Compound  Symmetry  Case  Theory  Result
TiSi3C4  Cm  -  r2SCAN+D3(BJ)-ATM  calculated min. direct gap 2.333 eV
tetragonal K$_2$GeCl$_6$  I4/m, #87  neutral potassium vacancy (V$_{\mathrm{K}}$), supercell of 36 atoms  r2SCAN meta-GGA  average outward movement of the atoms coordinating the defect site 0.052 Å; maximum host-atom displacement Δr$_{max}$ 0.239 Å
LuCuSrSe3  Cmcm  -  HISS  volume 23.9 Å³/atom
ZrCu2Sn  P63/mmc  -  DFT (PBEsol)  lowest Γ-point phonon frequency excluding acoustic modes (imaginary reported as negative) 93.91 cm-1
monoclinic Cu$_{11}$Ga$_3$  Pm, #6  neutral copper vacancy (V$_{\mathrm{Cu}}$) (site 4 of 6), Ga-rich environment, 28 atoms per supercell  SevenNet-l3i5 (machine-learned potential)  defect formation energy 0.46 eV
tetragonal Zr$_3$Ru$_4$Ga  P4/mmm, #123  -  MS1  D(E) averaged from about 0.4 eV below to about 0.4 eV above E$_F$ 0.274 states/eV per atom
tetragonal Y$_2$Sc$_2$CSn$_2$  I4/mmm, #139  -  DFT (PBEsol)  compression modulus 82 GPa
Fe4CoGe2  R-3m  neutral Ge-on-Fe antisite (next to 1 Co, 9 Fe and 4 Ge), 28-atom cell, from the pure elements  r2SCAN meta-GGA  defect formation energy 1.06 eV